Within DFT-r2SCAN, InGa2As2Sb in Cm is found to have a cell volume per atom of 27 Å³ per atom.
Within SevenNet-0 (machine-learned potential), MgCdZn3Te5 (magnesium cadmium zinc telluride) in R3m is found to have a cell volume per atom of 32 Å³ per atom.
NaBiHf2O6 (sodium bismuth hafnium oxide) in R3 (+3% uniaxial strain along [11-20]) was studied in MACE-MPA-0 (machine-learned potential), where its cell volume per atom equals 14 Å³ per atom.
Within DFT-PBEsol, ordered Mg0.5Cd0.5O in R3m is found to have a cell volume per atom of 14 Å³ per atom.
Within DFT (LDA), CaTlInBrCl3 in Cm (remark: doubtful: it relaxed to a cell whose proportions differ from the given one's by over 8%) is found to have a cell volume per atom of 27 Å³ per atom.
Sr4Au4As3P in Imm2 was studied in DFT-r2SCAN, where its cell volume per atom equals 26 Å³ per atom.
HgAsP in R3m was studied in DFT-r2SCAN, where its cell volume per atom equals 26 Å³ per atom.
Within DFT-PBEsol, MgZr2Au3 in P4/mmm is found to have a cell volume per atom of 18 Å³ per atom.